HgInTeI (P3m1), +0.8% biaxial strain in the (0001) plane by HSE06+D3 -> calculated energy band gap 1.3 eV
YGaO3 (Pm-3m), using the LaGaO3 cell parameters by DD-RSH-CAM -> calculated energy band gap 5.1 eV
C22H4F8O2 (P-1), at p = 4 GPa by HISS -> calculated energy band gap 2.3 eV
Ca2HgO2Cl2 (C2/m) by HSE06 -> calculated energy band gap 4.9 eV
NaUO4 (R-3m) by HSE12s -> calculated energy band gap 0.0 eV
Pt4CuZn3 (I4/mmm), +3% biaxial (110) strain at constant perpendicular cell length by PBEsol -> calculated energy band gap 0.0 eV
Fr3RbCu4 (Pmmm), -1% equibiaxial strain in (001) by HSE06 -> calculated energy band gap 0.0 eV
HfZrGa2 (I41md) by vdW-DF2 -> calculated energy band gap 0.0 eV
Cu2MnHfS4 (I-42m) by PBEsol -> calculated energy band gap 1.0 eV
C7H8N4S (P21) by HSE06+D3 -> calculated energy band gap 3.7 eV
Ta7W (R-3m) by HSE06 -> calculated energy band gap 0.0 eV
Ba4SnBr10 (I4/m) by PBEsol -> calculated energy band gap 3.4 eV
Nb3VO10 (P1), +1.6% equibiaxial strain in (001) by AK13 -> calculated energy band gap 2.3 eV
PdCo2Ni2Si10 (R3m), at p = 3 GPa by PBEsol -> calculated energy band gap 0.0 eV
Ti6In2N (P-3m1) by HSE03 -> calculated energy band gap 0.0 eV
Ca3Ag3AsP2 (P-6) by LDA -> calculated energy band gap 0.0 eV